HSE06 gives a monoclinic BaMnAs2O8(100) slab [C2/m] (slab thickness = 8.1 Å) (remark: not the ground state) a largest local magnetic moment (spin contribution) of 2.599 Bohr magnetons.
r2SCAN predicts that tetragonal MoGaO4 [I41md] has a largest local magnetic moment (spin contribution) of 0.611 Bohr magnetons.
LDA predicts that monoclinic ordered In7.5Ga4.5Te6Se5As [Cm] (distant pair) has a largest local magnetic moment (spin contribution) of 0.000 Bohr magnetons.
HSE06 gives a trirutile Cr2WO6(100) slab (slab thickness = 4.6 Å) (remark: not the ground state) a largest local magnetic moment (spin contribution) of 2.471 Bohr magnetons.
PBEsol predicts that a tetragonal uranium(IV) oxysulfide(100) slab [P4/nmm] (slab thickness = 7.5 Å) has a largest local magnetic moment (spin contribution) of 1.724 Bohr magnetons.
HSE06 gives orthorhombic RhPt2ZnO6 [Cmmm] (remark: doubtful: the k-mesh, or the interpolation on it, may be too coarse) a largest local magnetic moment (spin contribution) of 0.319 Bohr magnetons.
r2SCAN+rVV10 predicts that the (010) surface of LiAg3Ru2O6 [C2/m] (4.4 Å film) has a largest local magnetic moment (spin contribution) of 0.455 Bohr magnetons.
PBEsol predicts that a neutral F-site vacancy (VF) in tetragonal Rb2ReFCl5 [I4mm] (cell size N_atoms = 36) (remark: doubtful: two programs disagree under PBEsol) has a largest local magnetic moment (spin contribution) of 2.405 Bohr magnetons.
HSE06 gives trigonal chromium thiochloride [P3m1] a largest local magnetic moment (spin contribution) of 3.014 Bohr magnetons.
HISS predicts that an orthorhombic Fe4Co3PtNi2(010) slab [Amm2] (slab thickness = 5.4 Å) has a largest local magnetic moment (spin contribution) of 3.421 Bohr magnetons.
HSE06 predicts that HoH2O2Cl [P21/m] has a largest local magnetic moment (spin contribution) of 3.965 Bohr magnetons.
PBEsol predicts that scheelite-type UGeO4 has a largest local magnetic moment (spin contribution) of 1.638 Bohr magnetons.
PBEsol predicts that rhombohedral Mn2Cr3AlSe8 [R-3m] has a largest local magnetic moment (spin contribution) of 4.012 Bohr magnetons.
BEEF-vdW gives Gd2SiO5 [P21/c] a largest local magnetic moment (spin contribution) of 6.765 Bohr magnetons.
HSE06 gives tetragonal SmBiO2Br2 [P4mm] a largest local magnetic moment (spin contribution) of 4.907 Bohr magnetons.
vdW-DF2 gives tetragonal Cd4MnSe4Te [I-4] a largest local magnetic moment (spin contribution) of 4.213 Bohr magnetons.